Calculated properties

| Compound | Symmetry | System | Functional | Remark | Result |
|---|---|---|---|---|---|
| MgCd3HgSeTe4 | P1 | - | r2SCAN | - | direction-averaged hole mass m_h (harmonic mean) 0.257 m0; G_Hill 14.28 GPa; E_VRH 38.46 GPa; mixing enthalpy with respect to I-4 Cd4HgSeTe4 and I-4 Mg4HgSeTe4 0.861 meV per atom; ν_VRH 0.347; longitudinal wave velocity of the polycrystalline aggregate 3.268 km s⁻¹ |
| Cu2AsSe2S | Cmc21 | (010) facet, 7.3 Å film | PBEsol | - | vacuum work function 5.39 eV |
| HfPd5Cu2 | C2/m | neutral copper vacancy, 32-atom cell, from the pure elements | r²SCAN+SOC | doubtful: it includes the strain energy of another functional's geometry | formation enthalpy 1.02 eV |
| Ga3BN4 | P-43m | - | HSE06 | - | computed E_g 3.91 eV |
| CdHg5Te6 | P31m | - | Stillinger-Weber (force field) | - | bulk elastic modulus 42 GPa |
| NiAu2Sn4 | C2/m | (110) facet, 7.7 Å film | GAM | - | N(E) within ~0.2 eV of E_F 0.488 states/eV per atom |
| RuNi2Cu | R3m | (11-20) facet, 3.8 Å film | GAM | doubtful | net magnetization 0.75 μ_B/atom |
| Pd4Ag2Au | C2 | - | EAM (force field) | - | atomic volume 15.6 Å³ per atom |
| Ga5Al3P6As2 | Cm | substitutional silicon impurity at the phosphorus site (site 4 of 6), 1 in 12 | PBEsol | - | substitution energy 1.72 eV |
| MgZn2N2 | P-3m1 | (11-20) facet, 9.9 Å film | HSE06 | - | IP 4.90 eV |
| Hf4IrAs | P4/mcc | (101) facet, 8.4 Å film | HSE06 | - | computed E_g 0.00 eV |
| W2Pt3Pd | Pmm2 | (110) facet, 6.8 Å film | HSE06 | doubtful: it includes the strain energy of another functional's geometry | surface energy per unit area 2.29 J/m² |
| Cs2SnBr2Cl2I2 | Fmmm | - | HSE06 | - | mass density 3.995 g/cc; average nearest-neighbor distance 2.916 Å; lattice constant a 10.98 Å; b 11.37 Å; c-axis lattice parameter 11.58 Å; mean Br NN distance 2.632 Å |
| breyite (calcium metasilicate) | P-1 | substitutional bismuth impurity at the calcium site (site 1 of 3), 1 in 6 | HSE06 | - | computed largest spacing between adjacent energy levels near the Fermi level 3.333 eV; computed ε(lowest unoccupied) − ε(highest occupied) 1.920 eV; net spin magnetisation per cell 1 μB; largest local spin magnetic moment μ_spin 0.246 μB |
| CaIn2Bi2 | P63/mmc | substitutional tantalum impurity at the calcium site, 1 in 6 | mBEEF | doubtful: the moment doesn't fit the electron count, so bands are partly filled on this k-mesh | net spin magnetisation per cell 1.245 μB; largest local spin magnetic moment μ_spin 0.851 μB |
| HfCu2Al | P63/mmc | (10-10) surface, 10.8 Å film | BEEF-vdW | - | vacuum work function 4.08 eV |